DFT results

According to r2SCAN, the complex formed by Hf substituting for Al and the H interstitial in θ-aluminium oxide [C2/m] (ground-state structure at each charge state q) (remark: the pair may not be bound; not checked against measurements) has a lowest principal elastic dipole moment at charge +2 and E_F = E_v (positive sign: defect expands the lattice) of 14.0 eV, a middle principal elastic dipole moment at charge +2, Fermi level at VBM (sign convention: positive expands the crystal) of 20.3 eV and a maximum principal elastic dipole, charge +2, E_F − E_VBM = 0 (positive for expansion) of 20.8 eV.
At the r2SCAN level, the complex formed by Al substituting for Si and Sc substituting for Si in 4H-carborundum [P6_3mc] (ground-state structure at each charge state q) (remark: the pair may not be bound; not checked against measurements) shows a lowest principal elastic dipole moment at charge -2 and E_F = E_v (positive sign: defect expands the lattice) of 18.1 eV, a middle principal elastic dipole moment at charge -2, Fermi level at VBM (sign convention: positive expands the crystal) of 19.1 eV and a maximum principal elastic dipole, charge -2, E_F − E_VBM = 0 (positive for expansion) of 20.9 eV.
According to HSE06, Cl on O's site next to Ge on Zr's site in monoclinic ZrO2 [P21/c] (in its lowest form at each charge) (remark: not checked against measurements) has a lowest principal elastic dipole moment at charge +1 and E_F = E_v (positive sign: defect expands the lattice) of -2.8 eV, a middle principal elastic dipole moment at charge +1, Fermi level at VBM (sign convention: positive expands the crystal) of 6.6 eV and a maximum principal elastic dipole, charge +1, E_F − E_VBM = 0 (positive for expansion) of 20.2 eV.